DFT results

dried amorphous SiO2, with strained, exposed Si and 1.4 free OH per nm², surface O atom (bonded to O and Si; 0.7 Å below the adsorbate-free surface's top heavy atom; one of 2 alike) beside reacted F2 (split into 2 × F (on Si)), coverage 0.69 per nm² by r2SCAN on r2SCAN+rVV10 geometries (remark: one small patch, and a learned potential made the glass; the surface is metastable, as it has a lower form; other products may be lower) → ground-state partial charge on O from Bader analysis -0.80 e